DFT results

B₂Co₅Ni (space group Pmn2₁), B-site C (site 2 of 2), 1 in 8; DFT (PBEsol); ΔE_sub 1.2 eV
MgIn2HfO6 (space group R3), Ga substituting for In (site 1 of 2), 1 in 8; r²SCAN+SOC; ΔE_sub -0.3 eV
AlAsGaP (space group Pmm2), Al-site Cd, 1 in 8; DFT-LDA (remark: doubtful: it includes the strain energy of another functional's geometry); ΔE_sub 1.7 eV
InMg₆Sn (space group P4/mmm), In-site Pb, 1 in 8; DFT (PBEsol); ΔE_sub 0.1 eV